Computed values

## MnY2Li3S6 in P-1, triclinic
r2SCAN meta-GGA results
energy above the ground-state hull: 41 meV/atom
cohesive energy per atom: 4.59 eV/atom
theoretical density: 3.21 g/cm³